DFT results

[HSE06 on r²SCAN geometries] reduced-density amorphous InGaZnO4 (ρ = 4.75 g cm⁻³), Zn atom (bonded to 4 O at 1.89 to 2.48 Å), defect-free quenched configuration #6 (remark: such values missed their lab check; a learned potential made the glass): ⁶⁷Zn quadrupolar coupling constant C_Q = 42.5 MHz